Calculated properties

an extra Hf atom in amorphous W2N, relaxed from the largest voids, mean over sites by r2SCAN (remark: not checked against measurements; a learned potential made the glass) => solution energy (against bulk Hf) -1.44 eV
AlN, C interstitial (C_i), charge state +1, total spin 1/2, point group approx. Cs by DD-PBE0 on HSE06 geometries => net spin on all the Al atoms 0.16 electrons, net spin on all the C atoms 0.27 electrons, net spin on all the N atoms 0.57 electrons
gaseous BMe3(PH3), name: trimethyl(phosphine)boron by binary-encounter-Bethe (BEB) theory on Hartree-Fock orbitals with an ωB97M-V threshold (remark: not checked against measurements) => total electron-impact ionization cross section at 70 eV 15.9 Å², total electron-impact ionization cross section at 100 eV 15.2 Å², total electron-impact ionization cross section at 200 eV 11.7 Å², total electron-impact ionization cross section at 500 eV 6.72 Å², total electron-impact ionization cross section at 1000 eV 4.03 Å²
TiC (Fm-3m), randomly distributed substitutional O on C sites, 24% of C sites, equivalent to 12.0 per 100 total lattice sites by LDA on PBEsol geometries => density of states at the Fermi level 0.33 states/(eV atom)
melt-quenched amorphous InGaZnO4 (quench rate 270 K/ps), Ga atom (bonded to 5 O; 3.61 Å from the defect) at interstitial H (charge -1; as a hydroxyl; nearest metals Ga at 2.2 Å, In at 2.6 Å, In at 2.6 Å, Zn at 2.9 Å and In at 3.4 Å) by r2SCAN (remark: such values missed their lab check; a learned potential made the glass; it may ionize in a larger cell; metals trap two of the electrons, and in HSE06 such forms are almost never as stable as charge +1) => quadrupole coupling C_Q of ⁷¹Ga 12.0 MHz, field-gradient asymmetry η 0.75
H-covered Si0.5Ge0.5(001)-2×1, strained to the lattice of Si (−2.0%), reaction BH3(g) + H* → BH2* + H2(g) (exchange with a surface group; the two bonds swap partners) at a surface Si atom, 2.36 nm² cell by ωB97M-V//r²SCAN+rVV10 (remark: not checked against measurements; one random arrangement of the alloy; other bonds change too) => activation barrier (from an intermediate) 0.65 eV, transition-state energy (relative to the separated reactants) 0.03 eV, reverse barrier (from the adsorbed products) 0.04 eV, overall barrier (largest rise from any state to a later one, desorption included) 0.70 eV
alpha-quartz SiO2, B–C defect pair (B_Si–C_Si), minimum-energy configuration at every charge state by HSE06 (remark: the supercell may bias an open shell's anisotropy; not checked against measurements) => change in formation energy at a hydrostatic volume change of -1.5% (charge 0) -30 meV, change in formation energy at a hydrostatic volume change of +1.5% (charge 0) 31 meV, change in formation energy at -2% biaxial strain in the (001) plane (charge 0) -148 meV, change in formation energy at +2% biaxial strain in the (001) plane (charge 0) 133 meV, change in formation energy at -1% strain under uniaxial stress along [100] in the most favourable orientation (charge 0) -76 meV, change in formation energy at +1% strain under uniaxial stress along [100] in the most favourable orientation (charge 0) -12 meV
the reaction N2H4* → NH2NH* + H* on Mo(110) precovered with 2.3 (Cp) per nm², 1.75 nm² cell by RPBE//rev-vdW-DF2 (remark: the barrier may be too high, as the path starts above the reactants' lowest state) => activation barrier from the adsorbed reactant 0.73 eV, reverse activation barrier from the separately adsorbed products 2.01 eV
MgO, vacant O site (Va_O), charge +1, spin 1/2, about Oh symmetry, nucleus: Mg with 5 O at 2.01 to 2.09 Å, with the most spin, mean of 6 alike by r²SCAN on HSE06 geometries => quadrupole coupling eQVzz/h of ²⁵Mg 5.54 MHz, net spin on the atom (in its Voronoi cell) 0.121 electrons
α-AlF3(01-12), five-coordinated site, reaction Al* + 3 F* + 3 SiCl4(g) → Al vacancy + AlCl3(g) + 3 SiFCl3(g) at a top Al atom (originally bonded to 5 F), lateral cell area of 1.92 nm² by HSE06-D3(BJ)//r²SCAN+rVV10 (remark: r2SCAN+rVV10 missed its lab check on which materials etch) => overall reaction energy per atom removed 4.39 eV
a-Al2O3 with a surface OH coverage of 7.2 per nm², reaction O-H* + BuCHCH2 → O-(BuCHCH2·H)* (BuCHCH2 = 1-hexene), 1.11 nm² surface unit cell, gas-phase pressure of 10 Pa by transition-state theory on ωB97M-V//r²SCAN+rVV10 (remark: r2SCAN+rVV10 missed its lab check on sticking probabilities; one patch of a glass that a learned potential made; the slab has a lower form) => Arrhenius activation energy of the reaction from the adsorbed state (250 °C) 1.71 eV, log10 of the rate constant of the reaction from the adsorbed state in s⁻¹ (250 °C) -6.0, log10 of the reverse rate constant in s⁻¹ (250 °C) -5.1, log10 of the forward rate per site in s⁻¹, ignoring the reverse reaction (250 °C) -11.9
near-interface H interstitial in HfO2/Si(001), 6.9 Å into the amorphous HfO2 from interface 2, the lower (001) face of Si against HfO2, bonded to 1 O at charge +1, bonded to 2 Hf at charge -1 by HSE06 (remark: one site in one model; one charge is only metastable; this method missed its lab check) => transition level above valence band of Si (+1/-1) 1.25 eV, transition level below conduction band of Si (+1/-1) -0.12 eV, transition level above valence band of amorphous HfO2 (+1/-1) 3.88 eV, transition level below conduction band of amorphous HfO2 (+1/-1) 1.68 eV
amorphous Si3N4 slab terminated by NH2 (4.3 nm⁻²) and NH (4.3 nm⁻²), surface N atom (bonded to 2 H and Si, and to Si of the adsorbate; donating an H bond to N; 0.1 Å above the adsorbate-free surface's top heavy atom) beside intact adsorbed Si2Cl6, coverage = 0.86/nm2 by HSE06 ΔSCF on r²SCAN+rVV10 geometries (remark: its lab check passed, but had no case like this; one small patch, and a learned potential made the glass; the surface is metastable, as it has a lower form) => core-level N 1s binding energy (from the vacuum level of the adsorbate-free surface, calibrated to one measured line) 404.21 eV, core-level N 1s binding-energy shift (relative to the substrate's own line) 3.13 eV
individual Ti atom on the (110) surface of W by transition-state theory on r²SCAN+rVV10 (remark: this method missed its lab check on barriers) => rate per path of hopping in the easiest direction (25 °C) 15000 s⁻¹, rate per path of hopping in the easiest direction (100 °C) 690000 s⁻¹, rate per path of hopping in the easiest direction (250 °C) 5.5e+07 s⁻¹, rate per path of hopping in the easiest direction (400 °C) 6.3e+08 s⁻¹
Na-doped wurtzite ZnO with 4.17% cation substitution and compensating O vacancies on 2.08% of O sites, zero pressure, one Zn46Na2O47 SQS by PBEsol (remark: not checked against measurements) => lattice constant a 3.248 Å, lattice constant c 5.229 Å
a Ga vacancy near the interface of Al2O3 on GaN(0001), 3.4 Å into the GaN from interface 1, the Ga face, (0001), of GaN against Al2O3, at a site bonded to 4 N by HSE06 (remark: one site in one model; the defect moves or rebonds away from this site) => net spin moment (charge state +2) 1 μB, shortest distance across the vacancy, N-N (charge state +2) 1.45 Å, largest Hirshfeld spin of one atom, on N (charge state +2) 0.61 μB